Calculated properties

| Compound | Symmetry | System | Theory | Result |
|---|---|---|---|---|
| D019 titanium trialuminide | - | - | vdW-DF | density of states within about 0.2 eV of the Fermi level 0.610 states/eV per atom |
| cubic Ni4AgNb | F-43m | - | DFT-PBEsol | density of states within about 0.2 eV of the Fermi level 0.676 states/eV per atom; shear modulus (Hill average) 103.4 GPa; Young's modulus (Hill average) 268.4 GPa; elastic constant C11 335.0 GPa; elastic constant C12 164.2 GPa; elastic constant C44 117.5 GPa |
| orthorhombic tungsten carbide | Cmcm | - | DFT-r2SCAN | density of states within about 0.2 eV of the Fermi level 0.415 states/eV per atom; mean Fermi velocity 7.442 10⁵ m/s |
| monoclinic PbIn2 | C2/m | - | DFT-r2SCAN | density of states within about 0.2 eV of the Fermi level 0.426 states/eV per atom |
| rhombohedral Au4SrP2 | R-3m | - | HISS | density of states within about 0.2 eV of the Fermi level 0.101 states/eV per atom |
| trigonal MoNb2TaP4 | P3m1 | same cell size and shape as TaW2MoP4 | SCAN | density of states within about 0.2 eV of the Fermi level 0.296 states/eV per atom |
| trigonal Bi2Ni2LaBa | P-3m1 | - | DFT (LDA) | density of states within about 0.2 eV of the Fermi level 0.783 states/eV per atom |
| orthorhombic ZnLaGe | Imma | - | DFT-r2SCAN | density of states within about 0.2 eV of the Fermi level 0.607 states/eV per atom; Drude plasma energy (mean over directions) 3.015 eV; resistivity times mean free path, ρλ (mean over directions) 24.23 10⁻¹⁶ Ω m² |